Simulation summary

- Mo<sub>3</sub>S<sub>4</sub>Se<sub>2</sub>, freestanding sheet, in-plane strain: -1%, biaxial: GFN1-xTB (tight binding) lowest optical phonon frequency at Γ (imaginary shown as negative) 90.64 cm-1
- cubic diamond (C), biaxially strained by +3% in the (001) plane, cell otherwise fixed: CHGNet 0.3.0+D3(BJ) (machine-learned potential) lowest optical phonon frequency at Γ (imaginary shown as negative) 989.7 cm-1
- tin hafnium zirconium oxide Sn<sub>3</sub>HfZr<sub>2</sub>O<sub>9</sub> (Cmmm, no. 65): SevenNet-0 (machine-learned potential) lowest optical phonon frequency at Γ (imaginary shown as negative) -192.6 cm-1
- Ba2SnZrO6 (P4/mmm): PBE+D3(BJ)-ATM lowest optical phonon frequency at Γ (imaginary shown as negative) 83.26 cm-1
- niobium ruthenium oxide NbRu<sub>3</sub>O<sub>8</sub> (Cmmm, no. 65): MACE-MPA-0 (machine-learned potential) lowest optical phonon frequency at Γ (imaginary shown as negative) 89.26 cm-1
- MoSeTe (P-3m1, no. 164), biaxially strained by +3% in the (0001) plane, cell otherwise fixed: PET-OMAD-S+D3(BJ) (machine-learned potential) lowest optical phonon frequency at Γ (imaginary shown as negative) 31.70 cm-1
- ordered GaP<sub>0.5</sub>As<sub>0.5</sub> (P3m1, no. 156): CHGNet 0.3.0 (machine-learned potential) lowest optical phonon frequency at Γ (imaginary shown as negative) 58.42 cm-1
- yttrium scandium aluminum oxide Y<sub>2</sub>ScAlO<sub>6</sub> (P4/mmm, no. 123): GGA-PBEsol lowest optical phonon frequency at Γ (imaginary shown as negative) -249.5 cm-1
- WO3 (P4/nmm), +2.25% uniaxial strain along [001], other dimensions held: GGA-PBEsol lowest optical phonon frequency at Γ (imaginary shown as negative) -134.0 cm-1
- SnGeSi<sub>12</sub> (R3m, no. 160): PET-MAD-S 1.6 (machine-learned potential) lowest optical phonon frequency at Γ (imaginary shown as negative) 45.32 cm-1
- titanium oxide TiO<sub>2</sub> (Pnma, no. 62), +0.75% [100]/[010] shear strain: r²SCAN lowest optical phonon frequency at Γ (imaginary shown as negative) 30.02 cm-1, mean electronic dielectric constant ε<sub>∞</sub> 3.997, long-wavelength index of refraction (isotropic average) 1.999; vs expt.: unstrained TiO2 (phase not stated): refractive index 2.7; unstrained TiO2 (rutile, P42/mnm): electronic permittivity 7.33 (low temperature)
- intermetallic CrMoAl<sub>8</sub> (C2/m, no. 12): PET-OMat-S (machine-learned potential) lowest optical phonon frequency at Γ (imaginary shown as negative) 98.51 cm-1
- GaI3, sheet: PET-OMAD-S (machine-learned potential) lowest optical phonon frequency at Γ (imaginary shown as negative) 42.60 cm-1
- LiInO2 (I41/amd), +3% biaxial strain in the (001) plane: GGA-PBEsol lowest optical phonon frequency at Γ (imaginary shown as negative) 135.4 cm-1, mean electronic dielectric constant ε<sub>∞</sub> 4.554, long-wavelength index of refraction (isotropic average) 2.134, Δn (n<sub>e</sub> − n<sub>o</sub>) -0.040
- tetragonal SiS<sub>2</sub>: DFT-LDA lowest optical phonon frequency at Γ (imaginary shown as negative) 119.4 cm-1
- Si3N4 (I-43d), on the lattice of Ge3N4: MACE-MPA-0 (machine-learned potential) lowest optical phonon frequency at Γ (imaginary shown as negative) 259.5 cm-1
- ordered Al<sub>0.5</sub>Ga<sub>0.5</sub>N (P3m1, no. 156): r²SCAN lowest optical phonon frequency at Γ (imaginary shown as negative) 194.8 cm-1
- NaYNi4Si2 (P-6m2, no. 187): PET-OMat-S (machine-learned potential) lowest optical phonon frequency at Γ (imaginary shown as negative) 56.87 cm-1
- tetragonal perovskite BaTiO<sub>3</sub>, -0.75% isotropic strain within the (001) plane: GGA-PBE (remark: doubtful) lowest optical phonon frequency at Γ (imaginary shown as negative) -54.21 cm-1
- lithium formate monohydrate (LiCH<sub>3</sub>O<sub>3</sub>), -0.5% isotropic strain within the (001) plane: MACE-MPA-0+D3(BJ) (machine-learned potential) lowest optical phonon frequency at Γ (imaginary shown as negative) 43.13 cm-1
- Zr2Sn3Al3 (P-4m2): PET-OMAD-S (machine-learned potential) lowest optical phonon frequency at Γ (imaginary shown as negative) -38.01 cm-1
- tungsten sulfide WS<sub>2</sub>, freestanding sheet, in-plane strain: +2%, biaxial: WC lowest optical phonon frequency at Γ (imaginary shown as negative) 288.0 cm-1
- ferroelectric orthorhombic HfO<sub>2</sub>, ε_[010] = -0.8%, uniaxial: GGA-PBEsol lowest optical phonon frequency at Γ (imaginary shown as negative) 125.2 cm-1, mean electronic dielectric constant ε<sub>∞</sub> 5.075, long-wavelength index of refraction (isotropic average) 2.253; vs expt.: unstrained HfO2 (phase not stated): electronic permittivity 4 (refractive index squared), refractive index 1.95 (infrared)
- Ga3AlAs4 (Cm), +1% biaxial strain in the (001) plane: GGA-PBEsol lowest optical phonon frequency at Γ (imaginary shown as negative) 61.03 cm-1